IrSi in Pnma, substrate-free layer, 1.25 nm thick, parallel to the (101) plane, 18 atomic layers, both faces Ir-terminated and cut 0.21 Å above the next Si layer, 300 K, current along [010]; PBEsol on rescaled r2SCAN geometries (remark: not checked against measurements; functionals differ widely on its moments); ballistic electrical conductance per unit transverse length 10.1 G₀/nm; conductance per unit cross-section in the ballistic limit 0.631 ×10¹⁵ S/m²; bulk-normalized ballistic conductance per area 0.910; conductivity normalised by its bulk value at the same constant τ 0.711